DFT results

- Ge₄Sb₂Te₇ (GST-427) in R-3m, rhombohedral: TASK calculated largest Eg near the Fermi energy 0.329 eV, calculated gap between the highest occupied and lowest unoccupied levels 0.329 eV
- GaSnBi, thin (110)-oriented layer, with a thickness of about 12 Å: r2SCAN vacuum work function 4.06 eV
- BaCu₃O₄ in Cmmm, orthorhombic: r2SCAN maximum local spin moment 0.567 μB
- Mg14ZnGa in P-6m2, neutral Mg vacancy (next to 10 Mg and 2 Zn), 48-atom cell, from the pure elements: PBEsol (remark: doubtful) defect formation energy 0.64 eV
- Co₃Ga₂Al₂ in R-3m, rhombohedral: BEEF-vdW density of states within about 0.2 eV of the Fermi energy 0.701 states/eV per atom
- Zr₅TiZn₆ in Cmmm, orthorhombic: PBEsol B0 119 GPa
- GdMn₂Si₂(100) slab in I4/mmm, tetragonal, t_film = 7.7 Å: HSE03 (remark: doubtful) vacuum work function 4.13 eV
- ZrTeHI in R3m, rhombohedral: r2SCAN (remark: doubtful: it includes the strain energy of another functional's geometry) formation energy per atom -1.01 eV/atom
- ZrTi₃V₂C₆(100) slab in C2/m, monoclinic, t_film = 13.7 Å: MACE-MPA-0 (machine-learned potential) surface energy per unit area 3.01 J/m^2
- LaYPd₆ in P4/mmm, tetragonal, V_Y⁰, 32 atoms per supercell: r2SCAN average displacement of first-nearest-neighbor atoms away from the defect site -0.071 Å, largest displacement of a host atom 0.099 Å
- In2Ga2PSb3 in P3m1, (11-20) surface, 10.8 Å film: EV93 electron affinity (EA) 3.38 eV
- In5N4P in R3m: PBEsol Debye temperature derived from elastic moduli 323.0 K
- orthorhombic Ag₃Sn(100) slab, t_film = 4.8 Å: LDA (remark: doubtful: it includes the strain energy of another functional's geometry) surface energy per unit area 0.97 J/m^2
- Mn₄CoNi₁₅ in P4/mmm, tetragonal, Cu_Mn (site 1 of 2), 12.5% Cu substitution: r2SCAN a 3.534 Å, c lattice constant 17.66 Å, average of the 12 shortest interatomic distances from the doping site 2.495 Å, volumetric strain based on volume per atom -0.374 %
- BaNiZnAs₂(100) slab in I-4m2, tetragonal, t_film = 4.1 Å: PBEsol average nearest-neighbor distance ⟨dNN⟩ 2.532 Å, extent of the slab's atomic coordinates along the surface normal 4.868 Å, min. internuclear distance 2.299 Å
- Nb₂W₂S₅Se₃ in P1, triclinic, Cl_Se (site 1 of 3), sublattice concentration 1/6: r2SCAN density of states within about 0.4 eV of the Fermi energy 0.392 states/eV per atom
- InGa₅P₆ in P-4m2, tetragonal, In_P⁰ (site 1 of 3), supercell size: 24 atoms, reference: pure elements: GAM (remark: doubtful: it includes the strain energy of another functional's geometry) defect formation energy 3.72 eV
- Cs₂In₂As₂O(010) slab in C2/m, monoclinic, t_film = 8.7 Å: PBEsol electron affinity (EA) 3.03 eV
- NiPS(010) slab in Pca2₁, orthorhombic, t_film = 11.0 Å: r²SCAN+rVV10 density of states within about 0.2 eV of the Fermi energy 0.505 states/eV per atom
- InGa₆As₄Sb₃ in P1, triclinic, Sb_Ga⁰ (site 2 of 6), 28 atoms per supercell: LDA (remark: doubtful) M_tot per cell 0.192 μB, maximum local spin moment 0.055 μB
- NbCoAl₅ in P4/mmm, tetragonal: PBEsol density of states within about 0.4 eV of the Fermi energy 0.505 states/eV per atom
- IrZn15 in P-6m2, Cd substituting for Zn (site 1 of 5), 1 in 45: r2SCAN a 5.489 Å, c lattice constant 8.625 Å, average of the 12 shortest interatomic distances from the doping site 2.781 Å, volumetric strain based on volume per atom 1.099 %
- InGa2AlAs4 in C2/m, neutral In-on-Ga antisite, 32-atom cell, from the pure elements: HSE06 (remark: doubtful: it includes the strain energy of another functional's geometry) defect formation energy 0.10 eV
- MgZn3Ga2P2N8 in P1: PBEsol formation energy per atom -0.62 eV/atom
- CsKH2Br4 in I422: PET-MAD-S 1.6 (machine-learned potential) formation energy per atom -1.25 eV/atom
- ordered Mg₀.₅Zn₀.₅Ni₂ in F-43m, cubic, Ni_Zn⁰, 24 atoms per supercell: r2SCAN density of states within about 0.4 eV of the Fermi energy 0.985 states/eV per atom
- Hf2ZrS4Se2 in P-3m1, neutral Zr interstitial, 36-atom cell: r²SCAN+D3(BJ) (remark: doubtful) M_tot per cell 0.445 μB, maximum local spin moment 0.044 μB
- Pd₇Sn₈ in P2/m, monoclinic: r2SCAN formation energy per atom -0.44 eV/atom
- 2H-YCuO₂, Pb_Y, sublattice concentration 1/8: r2SCAN a 3.550 Å, c lattice constant 11.39 Å, average of the 6 shortest interatomic distances from the doping site 2.414 Å, volumetric strain based on volume per atom 1.495 %
- NbOCl₂Br in C2, monoclinic, V_Nb⁰, 30 atoms per supercell: rVV10 largest displacement of a host atom 1.912 Å
- Ti₃Ru₂Sn₃ in P-62m, hexagonal, Ru_Ti⁰, 24 atoms per supercell: r2SCAN average displacement of first-nearest-neighbor atoms away from the defect site -0.021 Å, largest displacement of a host atom 0.146 Å
- K2HgCl4 in C2/m, (001) surface, 6.9 Å film: r2SCAN electron affinity (EA) 2.67 eV